First-principles data

GaP:Be (N_Be = 10^17 cm⁻³, T_growth = 900 °C, anion share = 0.6) by r²SCAN (remark: in holes, at the solubility limit) → log₁₀ of the upper limit on doping in cm⁻³ 19.92